* tin monoxide (SnO) (No. 129), same cell size and shape as PbO: rev-vdW-DF2 elastic constant C33 11.48 GPa, elastic constant C44 14.33 GPa, Poisson's ratio (Hill average) 0.129